Ti3B2(110) slab (P4/mbm) / r2SCAN meta-GGA / surface energy: 2.7 J/m²
Ni2N(211) slab (P4/mmm), spin polarisation off / r2SCAN meta-GGA / surface energy: 1.5 J/m²
Mg2OsCu3(11-20) slab (R-3m) / r2SCAN meta-GGA / surface energy: 1.7 J/m²
Ho2TeSe2(011) slab (Immm) / r²SCAN+rVV10 / surface energy: 0.5 J/m²